Calculated properties

Formula  Space group  System  Functional  Result
Co2Se2Ta  Pnma, #62  -  r²SCAN+rVV10  ρ_calc 8.89 g/cc; energy relative to competing phases 108 meV/atom; cohesive energy E_c 5.20 eV atom⁻¹; Fermi-level density of states 0.33 per eV per atom
ZrRhSi  Pnma  -  r²SCAN  bulk modulus B 191 GPa
O8TlV4  Cm, #8  -  HSE06  computed band gap E_g 1.6 eV
A15 Nb3Si  Pm-3n, #223  -  PBEsol  ΔH_f -0.4 eV atom⁻¹
PdSe3Sn  C2/m, #12  (001) face  r²SCAN+rVV10  ionisation energy 5.8 eV
KNbS2  P63/mmc, #194  -  r²SCAN  ρ_calc 4.04 g/cc; energy relative to competing phases -6 meV/atom; cohesive energy E_c 4.68 eV atom⁻¹
N12RuTa11  R32, #155  -  r²SCAN  volume 11 Å³ per atom
Na2HPO3·5H2O  Pmn21, #31  -  G0W0 from r²SCAN  computed smallest direct gap from G0W0 with spin-orbit coupling 9.08 eV; computed difference between the direct and fundamental band gaps (G0W0+SOC) 0.07 eV
ZrMoO4  I41/amd  -  r²SCAN+U  ΔH_f -2.9 eV atom⁻¹
Ba3O5Sc2Se  P4/mmm, #123  -  r²SCAN  elastic shear modulus 46 GPa; Young's modulus 117 GPa
AlSiSe3  P-31m  neutral Se vacancy, Se-rich  r²SCAN+rVV10  formation energy 2.4 eV
ordered MgSe0.5S0.5  P-4m2, #115  -  DD-r²SCANH with spin-orbit coupling  computed band gap E_g 4.8 eV